Simulation summary

the reaction Si3H8* + Br* → SiH3SiH2SiH2* + HBr* on Sc/Si-terminated ScSi(010) (axes c < a < b) | r2SCAN+rVV10//rev-vdW-DF2 (remark: the same calculation in rev-vdW-DF2 missed its lab check; no saddle, and the path may rise further) | energy of the proposed path's top above the separately adsorbed reactants: 3.18 eV
N2H4(a) + Br(a) → NH2NH(a) + HBr(a) step on a β-Mo2N(001) slab with both Mo and N in the terminating layer | r2SCAN+rVV10//rev-vdW-DF2 (remark: the same calculation in rev-vdW-DF2 missed its lab check; a lower minimum lies just before the saddle; no saddle, and the path may rise further) | energy of the proposed path's top above the separately adsorbed reactants: 1.89 eV
reaction CuI* + H* → Cu* + HI* on Al/Cu-terminated η2-CuAl(001) (axes b < c < a) | optB88-vdW//rev-vdW-DF2 (remark: the same calculation in rev-vdW-DF2 missed its lab check; no saddle, and the path may rise further) | energy of the proposed path's top above the separately adsorbed reactants: 2.13 eV
the reaction AlF* + H* → Al* + HF* on Pt(111) | r2SCAN+rVV10//rev-vdW-DF2 (remark: the same calculation in rev-vdW-DF2 missed its lab check; no saddle, and the path may rise further; the top lies below the separated reactants or products) | energy of the proposed path's top above the separately adsorbed reactants: 2.51 eV
reaction SiI* + H* → HI* + Si* on Mo/Si-terminated tetragonal MoSi2(110) | rev-vdW-DF2 (remark: this method missed its lab check; no saddle was found on the path) | energy of the proposed path's top above the separately adsorbed reactants: 1.59 eV